DFT results

Formula	Case	Theory	Remark	Layer-averaged cation Bader charge (cation layer 1 from the surface, mean of top and bottom) [e]	Layer-averaged cation Bader charge (cation layer 2 from the surface, mean of top and bottom) [e]	Layer-averaged cation Bader charge (cation layer 3 from the surface, mean of top and bottom) [e]	Layer-averaged cation Bader charge (cation layer 4 from the surface, mean of top and bottom) [e]
a free-standing (110) film of 8 cation layers cut from monoclinic (P21/c) HfO2	with 1 H2O taken up on each face per 38 Å² cell	r2SCAN+rVV10	not checked against measurements	2.61	2.65	2.65	2.65